r2SCAN meta-GGA predicts that hexagonal KAgBi [#194] has a magnetic moment per atom of 0.16 Bohr magnetons per atom.
r2SCAN meta-GGA predicts that rhombohedral Cs3Ag3Sb2 [#166] has a magnetic moment per atom of 0.00 Bohr magnetons per atom.
r2SCAN+rVV10 gives BeP2O4F4 [Cc] a magnetic moment per atom of 0.00 Bohr magnetons per atom.
r2SCAN meta-GGA predicts that cubic HgMo2F6 [#225] has a magnetic moment per atom of 0.00 Bohr magnetons per atom.
r2SCAN meta-GGA gives Ra2MnReO6 [R-3m] a magnetic moment per atom of 0.20 Bohr magnetons per atom.
HSEsol gives orthorhombic K2AgAs [#63] a magnetic moment per atom of 0.00 Bohr magnetons per atom.
HSE06 hybrid DFT gives rhombohedral MgGe(BO3)2 [#148] a magnetic moment per atom of 0.00 Bohr magnetons per atom.
r2SCAN+U gives trigonal CsMo3O8 [#164] a magnetic moment per atom of 0.00 Bohr magnetons per atom.
r2SCAN+rVV10 gives Tl2Co2Te2Cl [Cmmm] a magnetic moment per atom of 0.00 Bohr magnetons per atom.
HSE06 hybrid DFT gives tetragonal CsAuF2 [#140] a magnetic moment per atom of 0.00 Bohr magnetons per atom.
r2SCAN meta-GGA gives trigonal Al2(BO3)F3 [#150] a magnetic moment per atom of 0.00 Bohr magnetons per atom.
r2SCAN meta-GGA gives Ta3OsC [P4/nmm] a magnetic moment per atom of 0.00 Bohr magnetons per atom.
r2SCAN meta-GGA gives trigonal PbThF6 [#150] a magnetic moment per atom of 0.00 Bohr magnetons per atom.
r2SCAN meta-GGA predicts that tetragonal ThPt2Sn2 [#129] has a magnetic moment per atom of 0.00 Bohr magnetons per atom.
r2SCAN meta-GGA predicts that tetragonal Mn2Rh4PbGe [#129] has a magnetic moment per atom of 1.12 Bohr magnetons per atom.
DFT (PBE) predicts that hexagonal LuCuSi [#194] has a magnetic moment per atom of 0.00 Bohr magnetons per atom.
r2SCAN+D4 predicts that triclinic AlSi2O5(OH) [#1] has a magnetic moment per atom of 0.00 Bohr magnetons per atom.
r2SCAN+U predicts that rhombohedral Ba2La2MnW2O12 [#166] has a magnetic moment per atom of 0.00 Bohr magnetons per atom.
r2SCAN+rVV10 predicts that trigonal Cd3Si13P12Cl10 [#157] has a magnetic moment per atom of 0.00 Bohr magnetons per atom.
r2SCAN meta-GGA gives monoclinic Ba3As2S8 [#15] a magnetic moment per atom of 0.00 Bohr magnetons per atom.
r2SCAN meta-GGA predicts that hexagonal LiMn6Ge4Si2 [#191] has a magnetic moment per atom of 1.08 Bohr magnetons per atom.
r2SCAN+U gives rhombohedral Zn2NiAl3O8 [#160] a magnetic moment per atom of 0.21 Bohr magnetons per atom.
r2SCAN+D4 predicts that Nb2I5Br3 [P1] has a magnetic moment per atom of 0.00 Bohr magnetons per atom.
r2SCAN meta-GGA gives tetragonal Ti6Al2CO [#127] a magnetic moment per atom of 0.00 Bohr magnetons per atom.
r2SCAN+rVV10 predicts that rhombohedral SbAsTe3 [#161] has a magnetic moment per atom of 0.00 Bohr magnetons per atom.
DFT (PBE) gives tetragonal SmPd2O4 [#88] (remark: 4f moments left out) a magnetic moment per atom of 0.00 Bohr magnetons per atom.
HSE06 hybrid DFT gives trigonal Na3BrCl2 [#164] a magnetic moment per atom of 0.00 Bohr magnetons per atom.
r2SCANh predicts that tetragonal Ca2CuO2F2 [#139] has a magnetic moment per atom of 0.00 Bohr magnetons per atom.
r2SCAN meta-GGA gives cubic Co2HfGe [#225] a magnetic moment per atom of 0.50 Bohr magnetons per atom.
r2SCAN meta-GGA gives Sr4CaPtTl2 [Fmmm] a magnetic moment per atom of 0.02 Bohr magnetons per atom.
r2SCAN meta-GGA gives ZrMnNi2 [Fm-3m] a magnetic moment per atom of 1.27 Bohr magnetons per atom.
r2SCAN meta-GGA gives cubic CaPb3S4 [#221] a magnetic moment per atom of 0.00 Bohr magnetons per atom.